Relaxed structures from a DFT study of a free-standing (111) film of 5 cation layers cut from polar orthorhombic (Pca21) ZrO2; polar axis c, with 1 × (O added as a peroxide) on each face per 46 Å² cell

They can include metastable forms, forms that only their symmetry keeps from distorting, and reference structures, such as a clean host or a free molecule. Many lattices were held, and may come from another functional. Learned potentials proposed many of the starting structures, and made any amorphous part.

A film (42 O and 20 Zr atoms), relaxed in r2SCAN+rVV10:
62
Lattice="7.1749 0 0 3.5716 6.3778 0 0 0 28.3" pbc="T T F"
O 7.417 3.017 6.983
O 0.975 0.074 7.264
O 8.69 5.807 7.325
O 3.563 2.464 7.424
Zr 5.019 1.293 8.238
Zr 1.784 1.661 8.166
Zr 3.461 4.995 8.168
O 6.905 2.441 8.25
Zr 7.26 4.639 8.425
O 3.323 0.264 8.945
O 9.051 3.759 9.017
O 5.207 4.401 8.966
O 6.454 0.081 9.422
O 1.539 1.487 10.235
O 4.694 2.015 10.156
O 7.204 4.577 10.554
Zr 3.46 0.466 11.137
O 3.396 4.486 11.143
Zr 8.853 3.381 11.246
Zr 5.343 3.709 11.168
Zr 7.156 0.274 11.372
O 6.938 2.295 11.915
O 5.403 5.812 11.903
O 5.178 0.038 12.033
O 2.963 2.074 12.314
O 5.135 3.571 13.234
O 8.356 4.004 13.157
O 7.183 0.192 13.566
O 3.369 0.111 14.1
Zr 7.031 2.476 14.082
Zr 8.906 5.712 14.185
Zr 3.548 2.328 14.315
Zr 5.215 5.43 14.277
O 5.361 1.485 14.815
O 1.598 1.944 14.94
O 3.322 4.298 14.954
O 6.635 4.126 15.254
O 4.802 5.917 16.244
O 8.738 5.67 16.254
O 3.586 2.245 16.557
O 6.96 2.061 16.895
Zr 1.725 1.373 17.073
Zr 3.445 4.442 17.238
Zr 7.14 4.455 17.226
Zr 5.241 1.14 17.254
O 8.821 3.492 17.706
O 3.298 0.054 17.921
O 5.321 3.84 17.887
O 10.119 6.099 18.339
O 1.416 1.305 19.145
O 5.036 1.505 19.285
O 3.433 3.707 19.36
O 7.208 4.467 19.55
Zr 5.386 3.504 19.973
Zr 3.148 0.247 20.069
Zr 8.844 3.142 20.166
Zr 6.805 0.322 20.252
O 5.031 5.525 20.65
O 6.891 2.283 20.928
O 2.836 1.856 21.203
O 9.383 5.064 21.198
O 8.521 6.248 21.317

A film (42 O and 20 Zr atoms), relaxed in r2SCAN+rVV10:
62
Lattice="7.1749 0 0 3.5716 6.3778 0 0 0 28.6" pbc="T T F"
O 9.033 4.899 7.016
O 8.241 6.134 7.158
O 4.732 6.161 7.589
O 3.499 2.542 7.675
O 7.072 2.455 7.851
Zr 1.751 1.557 8.305
Zr 7.333 4.663 8.445
Zr 5.211 1.672 8.472
Zr 3.54 4.765 8.462
O 5.379 3.963 8.979
O 3.4 0.279 9.145
O 8.955 3.69 9.225
O 6.355 0.099 9.41
O 1.492 1.436 10.351
O 4.739 2.001 10.416
O 7.196 4.621 10.667
O 3.476 4.498 10.931
Zr 3.465 0.434 11.213
Zr 8.847 3.369 11.345
Zr 5.422 3.727 11.303
Zr 7.125 0.272 11.424
O 6.979 2.31 12.012
O 5.375 5.805 12.025
O 8.777 6.365 12.122
O 2.934 2.106 12.413
O 5.124 3.54 13.326
O 8.325 4.045 13.258
O 7.194 0.216 13.63
O 3.383 0.132 14.194
Zr 7.049 2.496 14.189
Zr 8.935 5.734 14.271
Zr 3.565 2.291 14.418
Zr 5.234 5.437 14.353
O 5.405 1.46 14.965
O 3.342 4.316 14.987
O 1.593 2.046 15.088
O 6.523 4.098 15.397
O 8.727 5.574 16.34
O 4.721 6.04 16.255
O 3.609 2.245 16.614
Zr 3.423 4.497 17.133
O 6.958 2.137 17.183
Zr 1.775 1.369 17.259
Zr 5.225 1.086 17.374
Zr 7.147 4.342 17.42
O 9.003 3.481 17.974
O 6.909 6.348 18.001
O 5.124 4.018 18.087
O 10.131 6.111 18.416
O 1.521 1.234 19.291
O 4.739 1.663 19.278
O 7.142 4.2 19.489
Zr 5.354 3.442 20.148
Zr 7.198 0.049 20.322
Zr 3.437 0.203 20.343
O 3.317 4.207 20.265
Zr 8.796 3.093 20.381
O 5.31 5.493 20.903
O 6.87 2.117 20.972
O 8.893 6.263 21.293
O 2.839 1.762 21.373
O 8.122 5.053 21.584

A film (42 O and 20 Zr atoms), relaxed in r2SCAN+rVV10:
62
Lattice="7.1749 0 0 3.5716 6.3778 0 0 0 28.7" pbc="T T F"
O 5.406 5.157 6.981
O 1.113 0.03 7.313
O 8.744 5.779 7.515
O 3.625 2.563 7.693
O 6.971 2.529 8.038
Zr 3.551 4.803 8.206
Zr 5.251 1.274 8.432
Zr 1.866 1.761 8.453
Zr 7.138 4.64 8.541
O 3.34 0.293 9.084
O 9.049 3.767 9.12
O 5.12 4.476 9.391
O 6.638 0.081 9.505
O 4.791 1.971 10.325
O 1.596 1.535 10.434
O 7.226 4.567 10.674
Zr 3.486 0.464 11.283
Zr 5.365 3.683 11.372
O 3.383 4.482 11.427
Zr 7.181 0.252 11.519
Zr 8.854 3.424 11.474
O 6.97 2.282 12.09
O 5.441 5.804 12.086
O 5.201 0.02 12.181
O 2.985 2.058 12.497
O 5.158 3.527 13.43
O 8.301 4.032 13.352
O 7.216 0.207 13.731
O 3.406 0.109 14.301
Zr 7.048 2.474 14.274
Zr 5.259 5.413 14.434
Zr 8.956 5.72 14.364
Zr 3.572 2.278 14.513
O 5.412 1.444 15.063
O 3.355 4.298 15.076
O 1.604 2.024 15.157
O 6.542 4.079 15.501
O 4.762 5.997 16.343
O 8.748 5.557 16.414
O 3.595 2.23 16.713
Zr 3.449 4.479 17.24
Zr 1.77 1.338 17.345
O 6.981 2.118 17.258
Zr 5.252 1.062 17.416
Zr 7.094 4.345 17.518
O 8.95 3.515 18.069
O 6.921 6.323 18.083
O 5.146 3.968 18.179
O 10.231 6.115 18.465
O 4.78 1.607 19.286
O 1.631 1.296 19.381
O 7.108 4.279 19.711
O 3.352 4.02 20.249
Zr 8.718 3.147 20.271
Zr 5.276 3.356 20.331
Zr 3.485 0.24 20.414
Zr 10.628 6.373 20.455
O 6.928 2.037 21.027
O 5.266 5.535 20.997
O 8.79 5.774 21.055
O 2.697 1.82 21.651
O 4.166 1.9 21.719
